amorphous gallium zinc oxide with an atomic Ga:Zn ratio of 2:1, O atom (of a hydroxyl; neighbours Ga at 1.91 Å (which has 5 O), Zn at 1.93 Å (4 O); H at 0.984 Å; 0.98 Å from the defect) at interstitial H (charge +1; as a hydroxyl; nearest metals Ga at 2.4 Å, Ga at 2.5 Å, Zn at 2.5 Å, Ga at 2.6 Å and Ga at 3.4 Å), 1 eV broadening, energy scale calibrated to ZnO's measured peak by r2SCAN with a full core hole (remark: such values missed their lab check; a learned potential made the glass; includes a lasting rearrangement of the glass) -> onset energy of the oxygen K-edge NEXAFS spectrum at the 0.25 Mb level 533.85 eV, centroid energy of the O K-edge absorption spectrum between 528 and 548 eV 539.96 eV, X-ray absorption peak energy E_p (O K edge, 1st of 4 peaks) 537.2 eV, O K-edge absorption peak energy (2nd of 4 peaks) 540.4 eV, O K-edge XANES peak position (peak 3 of 4) 542.7 eV, O K-edge NEXAFS peak position (4th of 4) 546.6 eV
amorphous InGaZnO4 of low density (4.75 g/cm³), O atom (neighbours Ga at 1.84 Å (which has 4 O), Zn at 1.91 Å (4 O), In at 2.00 Å (5 O)), defect-free, quenched sample 7, 1 eV broadening, energy scale calibrated to ZnO's measured peak by r2SCAN with a full core hole (remark: such values missed their lab check; a learned potential made the glass) -> onset energy of the oxygen K-edge NEXAFS spectrum at the 0.25 Mb level 531.83 eV, centroid energy of the O K-edge absorption spectrum between 528 and 548 eV 538.62 eV, X-ray absorption peak energy E_p (O K edge, 1st of 3 peaks) 535.1 eV, O K-edge absorption peak energy (2nd of 3 peaks) 536.8 eV, O K-edge XANES peak position (peak 3 of 3) 538.4 eV
amorphous indium gallium oxide with an atomic In:Ga ratio of 1:5, O atom (of a hydroxyl; neighbours Ga at 2.02 Å (which has 5 O), Ga at 2.15 Å (5 O), In at 2.32 Å (6 O); H at 0.991 Å; 0.99 Å from the defect) at interstitial H (charge +1; as a hydroxyl; nearest metals Ga at 2.5 Å, Ga at 2.6 Å, In at 2.8 Å, Ga at 2.8 Å and Ga at 2.8 Å), 1 eV broadening, energy scale calibrated to ZnO's measured peak by r2SCAN with a full core hole (remark: such values missed their lab check; a learned potential made the glass; includes a lasting rearrangement of the glass) -> onset energy of the oxygen K-edge NEXAFS spectrum at the 0.25 Mb level 533.72 eV, centroid energy of the O K-edge absorption spectrum between 528 and 548 eV 539.64 eV, X-ray absorption peak energy E_p (O K edge, 1st of 2 peaks) 536.7 eV, O K-edge absorption peak energy (2nd of 2 peaks) 540.3 eV
amorphous gallium zinc oxide with an atomic Ga:Zn ratio of 5:1, O atom (neighbours Ga at 1.82 Å (which has 5 O), Zn at 1.89 Å (4 O), Zn at 1.99 Å (3 O); 2.48 Å from the defect) at an O vacancy (charge 0; the missing O was bonded to 2 Ga and 2 Zn; nearest metals Zn at 1.6 Å, Ga at 1.6 Å, Zn at 2.2 Å, Ga at 2.3 Å and Ga at 3.2 Å), 1 eV broadening, energy scale calibrated to ZnO's measured peak by r2SCAN with a full core hole (remark: such values missed their lab check; a learned potential made the glass) -> onset energy of the oxygen K-edge NEXAFS spectrum at the 0.25 Mb level 532.14 eV, centroid energy of the O K-edge absorption spectrum between 528 and 548 eV 538.74 eV, X-ray absorption peak energy E_p (O K edge, 1st of 3 peaks) 536.1 eV, O K-edge absorption peak energy (2nd of 3 peaks) 542.0 eV, O K-edge XANES peak position (peak 3 of 3) 545.1 eV